Computed values

We ran optPBE-vdW on ordered Ba0.5Sr0.5AgP0.5Sb0.5 (Imm2) (remark: doubtful: it includes the strain energy of another functional's geometry) and found that its E_f is -0.8 eV per atom. We ran DFT (PBEsol) on Ag2HgSiSTe3 (Cm) and found that its E_f is -0.1 eV per atom. When Ag2HgGeTe4 (Pmn21) is calculated with DFT (PBEsol), the E_f is -0.1 eV per atom. When MoAu5 (Cmmm) is calculated with DFT (PBEsol) (remark: not the ground state), the E_f is 0.2 eV per atom. We ran DFT-LDA on ordered SnS0.5Te1.5 (P-3m1) (remark: doubtful: it includes the strain energy of another functional's geometry) and found that its E_f is -0.2 eV per atom. When Zr4NbGa3 (I4/mmm) is calculated with DFT (PBEsol), the E_f is -0.5 eV per atom. When Ag3BiO4 (P-43m) is calculated with r2SCAN+D3(BJ) (remark: doubtful: it includes the strain energy of another functional's geometry), the E_f is -0.3 eV per atom. When ordered Hf0.25Ti0.25Zr0.5Se2 (C2) is calculated with rev-vdW-DF2, the E_f is -1.3 eV per atom.